{"formula": "Ba2 Br1 N2", "sg": "C2/c, no. 15", "xc": "r2SCAN", "average volume per atom [Å³/atom]": 25.0}
{"formula": "In2 Mo1 O6", "sg": "P4₂/mnm, no. 136", "xc": "r2SCAN", "average volume per atom [Å³/atom]": 12.3}
{"formula": "Cd1 Cs1 Li1 Te2", "sg": "I4̄m2, no. 119", "xc": "r²SCAN+rVV10", "average volume per atom [Å³/atom]": 33.3}
{"formula": "Nb1 O8 V3", "sg": "Cm, no. 8", "xc": "HSE06", "average volume per atom [Å³/atom]": 12.1}
{"formula": "Ga1 Ge3 Rh4", "sg": "R3, no. 146", "xc": "r2SCAN", "average volume per atom [Å³/atom]": 14.3}
{"formula": "Bi1 Cl1 O2 Sr1", "sg": "Cmcm, no. 63", "xc": "r²SCAN+rVV10", "average volume per atom [Å³/atom]": 19.6}
{"formula": "Cu3 Mg1 O14 V4", "sg": "P1, no. 1", "xc": "r²SCAN+U", "average volume per atom [Å³/atom]": 13.3}
{"formula": "Al1 Pb3 Zr5", "sg": "P6₃/mcm, no. 193", "xc": "r2SCAN", "average volume per atom [Å³/atom]": 22.3}
{"formula": "N2 Sn3 Sr9", "sg": "P3̄m1, no. 164", "xc": "r2SCAN", "average volume per atom [Å³/atom]": 31.3}
{"formula": "Sc4GeSe3", "sg": "Pm-3m", "xc": "r2SCAN", "average volume per atom [Å³/atom]": 20.5}
{"formula": "O6 Pd1 V2", "sg": "P4₂/mnm, no. 136", "xc": "r²SCAN+U", "average volume per atom [Å³/atom]": 10.1}
{"formula": "TbMoFe11", "sg": "Imm2", "xc": "r2SCAN", "average volume per atom [Å³/atom]": 13.4}
{"formula": "sigma-Nb₂Rh", "xc": "r2SCAN", "average volume per atom [Å³/atom]": 16.6}
{"formula": "Ca2MnN3", "sg": "Cmce", "xc": "r2SCAN", "average volume per atom [Å³/atom]": 13.5}
{"formula": "Co1 Ge2 Sc2", "sg": "P4/mbm, no. 127", "xc": "r2SCAN", "average volume per atom [Å³/atom]": 17.0}
{"formula": "Ce1 Mg1 Sn1", "sg": "Pnma, no. 62", "xc": "r2SCAN", "average volume per atom [Å³/atom]": 27.7}